DFT results

Within LDA, N2S3O (Cc) (under an applied pressure of 2 GPa) is found to have a calculated smallest direct gap of 2.191 eV. rock-salt cadmium sulfide (-1% (001) biaxial strain) was studied in PBEsol (remark: doubtful: the gap is so narrow that the bands may be crossed or inverted), where its calculated band gap equals 0.0 eV. In the lab, unstrained CdS (phase not stated) shows a band gap of 2.4 eV (bulk macrocrystals). indium vanadate (I4_1/amd) was studied in r2SCAN, where its mean electronic relative permittivity equals 4.445, its long-wavelength refractive index (mean over directions) equals 2.108 and its birefringence (extraordinary less ordinary index) equals 0.137. ilmenite-type magnesium metastannate (R-3) was studied in DD-r2SCANH, where its calculated band gap equals 5.9 eV. In the lab, MgSnO3 (phase not stated) shows an optical gap of 3.38 eV (film, direct allowed, spray-deposited from 1:1 Mg:Sn solution, annealed at 500 C, Tauc plot). TlCsBr2 (R-3m) was studied in r2SCAN+rVV10+SOC, where its calculated band gap equals 3.3 eV. Within TM, RuTiSr2O6 (I4/m) (under an applied pressure of 10 GPa) is found to have a calculated band gap of 0.0 eV. Within optB88-vdW, SnCdLi2Br6 (R3) is found to have a volume of 28 Å³ per atom. Within vdW-DF, ReNb2ZrS8 (P3m1) (+0.8% (0001) biaxial strain) is found to have a density of states within about 0.4 eV of the Fermi level of 0.608 states/eV per atom. MnPd2Pb (Fm-3m) (+2.4% biaxial strain in the (001) plane, other dimensions held) was studied in HSE06, where its lowest optical phonon at the zone centre (negative if imaginary) equals 71.95 cm⁻¹. MgLaCuP2 (P3m1) (-2.4% biaxial strain in the (11-20) plane) was studied in LDA, where its volume equals 19 Å³ per atom. Within vdW-DF-cx, gallium arsenate (Cmmm) is found to have a hole mass (harmonic mean over directions) of 1.292 m_e. Ba4SbAs3O14 (C2/m) was studied in DD-RSH-CAM, where its calculated band gap equals 3.4 eV.